Task: estimate the r²SCAN result for Ba₂VO₄ (space group P2₁/c).
Answer: V/N 17.3 Å3/atom